formula & system & functional & remark & result \\
\hline
adsorbate-free (111) surface of CoSi2 with Si/Co/Si as its top three atomic layers & Mo atom (bonded to O and 4 Cl, and to Si and Co of the surface) of intact adsorbed MoOCl4, coverage 0.91 per nm² & r2SCAN+rVV10 & partly dissociated, with a bond stretched by over 18%; at best metastable, as a reacted form is lower & internuclear distance of the molybdenum-oxygen bond 1.90 Å; min. Mo-Cl bond distance 2.30 Å; maximum bond distance r_max(Mo–Cl) 2.84 Å; molybdenum–silicon bond distance to the surface 2.61 Å; molybdenum–cobalt bond distance to the surface 2.82 Å; Δz above the uppermost heavy atom of the adsorbate-free surface 1.9 Å \\
Mo(110), with half a layer of O in threefold hollows (2×1) & surface Mo atom (bonded to O and 10 Mo, and to O of the adsorbate; 1.1 Å below the adsorbate-free surface's top heavy atom) beside reacted dicobalt hexacarbonyl tert-butylacetylene (rearranged), coverage 0.55 per nm² & r2SCAN+rVV10 & other products may be lower & internuclear distance of the molybdenum-oxygen bond 2.04 Å; shortest Mo–Mo bond 2.62 Å; upper end of the Mo–Mo bond-length range 3.20 Å; Mo–O bond length to the adsorbate 2.11 Å \\